Simulation summary

## titanium silicocarbide (Ti3SiC2) [P63/mmc], V_Ti–O complex, most stable of the nonequivalent Ti vacancy sites, O neighboring 3 Ti, one Si displaced from its regular site to a lattice site of Ti
r2SCAN meta-GGA results
vibrational energy ħω of O in the fixed host (lowest of three modes): 53 meV
vibrational energy ħω of O in the fixed host (middle of three modes): 53 meV
vibrational energy ħω of O in the fixed host (highest of three modes): 57 meV